According to LDA, Ba2EuSbO6 (space group Fm-3m) has a spin moment of Eu of 5.86 μB.
At the B3LYP level, rock-salt EuTe (space group Fm-3m) shows a spin moment of Eu of 6.96 μB. When it is measured, the ordered moment is 6.94 μB (NaCl type, for Eu, extrapolated to 0 K).
At the LDA level, monoclinic EuKPSe$_{4}$ (space group No. 11) shows a spin moment of Eu of 6.71 μB.
At the revPBE level, monoclinic EuKSiS$_{4}$ (space group No. 4) shows a spin moment of Eu of 6.40 μB.
At the PBEsol level, EuO (space group Fm-3m) shows a spin moment of Eu of 6.50 μB. In experiments on it, the ordered moment is 6.9 μB (rock salt, for Eu).
At the LDA level, rock-salt EuS (space group No. 225) shows a spin moment of Eu of 6.62 μB.
According to r2SCAN, cubic Eu$_{3}$S$_{4}$ (space group No. 220) has a spin moment of Eu of 6.47 μB.
According to BLYP, EuOs4Sb12 (space group Im-3) has a spin moment of Eu of 6.84 μB and a spin moment of Os of 0.08 μB.